First-principles data

| Compound | Case | Theory | Remark | Coverage-induced change in adsorption energy from the clean surface (positive if weaker) [eV] |
|---|---|---|---|---|
| atomic H adsorbed on Al-terminated RuAl(100) precovered with 1.9 chd per nm² | 1.61 nm² cell, chd: 1,3-cyclohexadiene | optB88-vdW//rev-vdW-DF2 | the same calculation in rev-vdW-DF2 missed its lab check on clean surfaces; the program warned about an electronic state; the clean surface's cell may differ in width | 0.05 |
| chd adsorbed on Mo(110) precovered with 2.3 (EtCp) per nm² | 1.75 nm² cell, chd: 1,3-cyclohexadiene | r²SCAN+rVV10//rev-vdW-DF2 | the same calculation in rev-vdW-DF2 missed its lab check on clean surfaces; the clean surface's cell may differ in width | 1.56 |